Computed values

According to r²SCAN, Ti5Ru3 (space group P4/mmm) has a volume-normalised absorption cross-section of a small spherical particle in water over 400–700 nm of 8.2 μm²/μm³ and a volume-normalised absorption cross-section of a small spherical particle in water over 700–1350 nm of 3.8 μm²/μm³.
At the r²SCAN level, orthorhombic Ca1 Cu1 La1 S3 (space group Pnma) shows an energy separation ΔE to the next valence band of 0.00 eV.
At the r2SCAN+rVV10 level, Pa2O2Cl5 (space group Cmmm) shows a m*_h,b of 17 m₀ and an effective mass of holes in the a direction of 37 m₀.
According to r²SCAN, triclinic Au1 Ba1 F6 (space group P-1) has a bulk modulus B of 42 GPa.
According to r²SCAN, rhombohedral Hf4 S8 Y1 (space group R-3m) has a shear modulus G of 44.0 GPa, an E of 108 GPa, a Poisson ratio of 0.22, a density of 6.12 g/cm^3, a bulk modulus of 61.7 GPa and a universal anisotropy index A^U of 0.87.
According to r2SCAN+U shifted to the HSE06 gap, tetragonal Ca1 Mn2 O6 Sr1 (space group I-42m) has a n(E ⊥ c) at 589 nm of 3.02 and a refractive index n in the crystallographic c direction at λ = 589 nm of 2.96.
According to r²SCAN, tetragonal In5 Mg4 Sc1 (space group P4/mmm) has an elastic constant C11 of 80.0 GPa, an elastic constant C12 of 34.1 GPa, an elastic constant C13 of 41.3 GPa, an elastic constant C33 of 73.7 GPa, an elastic constant C44 of 16.6 GPa and an elastic constant C66 of 29.4 GPa.
At the r²SCAN level, PdPtAuIn (space group F-43m) shows a Pd 4d electron count per atom (filled states) of 9.4, an occupied Pd 4d band center relative to the Fermi level of -2.78 eV, a Pt 5d electron count per atom (filled states) of 9.2, an occupied Pt 5d band center relative to the Fermi level of -3.02 eV, an Au 5d electron count per atom (filled states) of 9.7 and an occupied Au 5d band center relative to the Fermi level of -4.47 eV.
At the r²SCAN level, trigonal Ba1 Ga1 Ir1 O6 (space group P312) shows a calculated E_g of 0.4 eV.
At the r2SCAN+rVV10 level, orthorhombic Ba3 O7 Ta2 (space group Cmmm) (remark: elastically unstable) shows an elastic constant C44 of -2.0 GPa, an elastic constant C55 of 49.9 GPa and an elastic constant C66 of 2.2 GPa.
According to HSE06, NbS2I2 (space group C2/m) has a calculated minimum direct energy gap of 2.29 eV, a calculated E_g (with SOC) of 2.13 eV and a calculated smallest direct gap including spin–orbit coupling (SOC) of 2.25 eV.
According to r²SCAN, triclinic C8H20S2Si2 (space group P-1) has a r²SCAN bandgap excluding SOC of 4.49 eV.
At the r²SCAN level, tetragonal Pt9 Sn2 Y1 (space group P4/mmm) shows a shear modulus G of 66.8 GPa, an E of 181 GPa, a Poisson ratio of 0.36, a density of 17.4 g/cm^3, a bulk modulus of 208 GPa and a universal anisotropy index A^U of 0.35.
At the r2SCAN+U level, monoclinic Cs2 Cu3 F12 Zr1 (space group P21/m) shows a heat of formation of -2.8 eV per atom.
At the r2SCAN+rVV10 shifted to the HSE06 gap level, orthorhombic As1 Cs1 H2 (space group Pmmn) shows a RI (long-wavelength limit) of 1.82, a high-frequency relative permittivity of 3.32, a refractive index at a wavelength of 589 nm of 1.92, a Δn (long-wavelength limit) of 0.099, a birefringence at a wavelength of 589 nm of 0.181 and a photon energy at which the direct absorption coefficient reaches 1 μm⁻¹ of 2.58 eV.
At the r²SCAN level, LaCdNpO6 (space group P-31c) shows a shortest Np–O distance of 2.02 Å, a shortest Cd–O distance of 2.30 Å and a shortest La–O distance of 2.44 Å.
At the r2SCAN+rVV10 level, triclinic C13H8Br2ClNO (space group P-1) shows an electron effective mass for density of states calculations of 7.6 m₀, a conduction-band effective DOS at 300 K of 5.3e+20 per cm³, a CB1–CB2 separation of 0.17 eV, a hole effective mass m_p* of 7.3 m₀, a density of states effective mass of holes of 7.5 m₀ and a valence-band effective DOS at 300 K of 5.1e+20 per cm³.
According to r2SCAN+rVV10, monoclinic Cd1 Na2 Se4 U1 (space group P2/m) has a m(U) of 2.00 μ_B.
At the r2SCAN+rVV10 level, the 119Sn Mössbauer spectrum of trigonal As2 S6 Sn1 Tl2 (space group P-3) shows an isomeric shift of Sn referred to CaSnO3 or SnO2 of 1.27 mm/s, a quadrupole splitting (QS) at the Sn site of 0.09 mm/s, an electric field gradient (EFG) V_zz at tin nuclei of -1.13 ×10²¹ V/m² and an asymmetry parameter η of the Sn EFG tensor of 0.00.
At the r²SCAN level, orthorhombic Cu5 Si3 Sr2 (space group Ibam) shows an electric field gradient (EFG) V_zz at strontium nuclei of 2.07 ×10²¹ V/m², an asymmetry parameter η of the Sr EFG tensor of 0.44, a Sr quadrupolar coupling constant C_Q (absolute value) of 15.2 MHz and a highest-frequency Sr NQR line of 2.50 MHz.
According to r2SCAN shifted to the HSE06 gap, cubic Al1 F6 K1 Tl2 (space group Fm-3m) has a RI (long-wavelength limit) of 1.67, a high-frequency relative permittivity of 2.80, a refractive index at a wavelength of 589 nm of 1.70, a reciprocal dispersive power of 39, a photon energy at which the direct absorption coefficient reaches 1 μm⁻¹ of 5.86 eV and a calculated offset of the absorption onset above the band gap of 0.00 eV.
According to HSE06, triclinic C20H20N2O6 (space group P-1) has a calculated E_g of 2.9 eV.
At the r2SCAN+U level, monoclinic Br5 Ce4 Re1 (space group C2/m) shows an electric field gradient (EFG) V_zz at rhenium nuclei of 53.8 ×10²¹ V/m², an asymmetry parameter η of the Re EFG tensor of 0.83, a Re quadrupolar coupling constant C_Q (absolute value) of 2525 MHz and a highest-frequency Re NQR line of 687 MHz.
According to r2SCAN+rVV10, monoclinic Cd1 Cl1 Sb1 Se2 (space group C2/m) has a calculated minimum direct energy gap of 1.47 eV and a calculated E_g (with SOC) of 1.41 eV.
According to r²SCAN, orthorhombic Ba5 F2 N4 Pu1 (space group Amm2) has a m(Pu) of 3.44 μ_B.
According to r²SCAN, hexagonal Ni1 P1 Sm1 (space group P63/mmc) has an unscreened plasma frequency of 3.21 eV, a Fermi-surface rms average of v_F of 3.48 ×10⁵ m/s, a resistivity–mean free path product (ρλ) of 17.8 ×10⁻¹⁶ Ω m², a minimum plasma energy ħω_p of 2.24 eV, a Drude plasma energy (maximum over directions) of 3.60 eV and a resistivity scaling figure of merit ρλ for the best axis of 14.5 ×10⁻¹⁶ Ω m².
At the r²SCAN level, monoclinic Mg2 Pd8 Sb1 (space group C2/m) shows an average Bader volume per Mg atom of 5.5 Å³, an average Bader volume per Pd atom of 18.1 Å³ and an average Bader volume per Sb atom of 16.9 Å³.
At the r2SCAN+rVV10 level, monoclinic I1 Ni1 Th1 (space group C2/m) shows a 450 nm reflectance of 32 %, a 550 nm reflectance of 35 %, a 633 nm reflectance of 31 % and a 650 nm reflectance of 30 %.
According to r²SCAN, tetragonal Mo1 Ru1 V4 (space group P4/mmm) has an average Bader volume per V atom of 11.3 Å³, an average Bader volume per Mo atom of 17.5 Å³ and an average Bader volume per Ru atom of 18.4 Å³.
According to r2SCAN+rVV10, monoclinic La4 N2 S3 (space group C2/m) has a calculated minimum direct energy gap of 1.66 eV.
At the r²SCAN level, trigonal C2 Cs3 Na1 O6 (space group P-3m1) shows an ab-plane effective electron mass of 0.68 m₀ and a conduction-band effective mass along c of 0.40 m₀.
According to r2SCAN+rVV10, monoclinic Cl6 Pa1 Tl2 (space group P21/c) has an energy above the ground-state hull of 0.0 meV atom⁻¹, a cohesive energy of 4.01 eV per atom, a density of 5.20 g/cm^3 and a ΔE_f with SOC of -1.802 eV per atom.